Calculated properties

GaN, Mn-for-Ga substitution next to a B-for-Ga substitution, charge +1, spin 3/2, about C1 symmetry, nucleus: Ga with 4 N at 1.93 to 2.01 Å, 3.17 Å from the atom with the most spin
functional: r2SCAN on HSE06 geometries
quadrupole coupling eQVzz/h of ⁶⁹Ga: 21.8 MHz
net spin on the atom (in its Voronoi cell): 0.007 electrons